{"compound": "cubic F12Pd4Rb3", "space_group": "Im-3m", "method": "DFT (r2SCAN)", "E_form [eV atom⁻¹]": -1.99}
{"compound": "hexagonal La2NiP2", "space_group": "P63/mmc", "method": "DFT (PBEsol)", "B0 [GPa]": 101}
{"compound": "defect chalcopyrite HgIn2Se4", "system": "(1 0 2) surface plane", "method": "r2SCAN+rVV10", "E_surf [J/m^2]": 0.56}
{"compound": "orthorhombic P2PrRh5", "space_group": "Immm", "method": "DFT (r2SCAN)", "mass density [g/cm³]": 9.55, "E_hull (compound itself excluded from the hull) [meV per atom]": 0, "DOS(EF) [per eV per atom]": 0.56}
{"compound": "BiCdO3", "space_group": "R3", "method": "DFT (r2SCAN)", "r2SCAN-BTE phonon thermal conductivity at 300 K, maximised over all directions [W/(m·K)]": 3.08}
{"compound": "trigonal O7Rb2Sc4", "space_group": "P-31m", "method": "DFT (r2SCAN)", "magnetic moment per atom [μ_B/atom]": 0.00}
{"compound": "tetragonal BeCu2GeTe4", "space_group": "I-4", "method": "r2SCAN's bands fitted to HSE06's (with spin-orbit coupling)", "E_CBM − E_VBM of the bands used (HSE06+SOC) [eV]": 0.70}
{"compound": "zircon-type O4VY", "method": "DFT (r2SCAN)", "mass density [g/cm³]": 4.24, "E_hull (compound itself excluded from the hull) [meV per atom]": -200, "E_coh [eV atom⁻¹]": 6.65, "measured": "density 4.23 g/cm³ (single crystal, 300 K)"}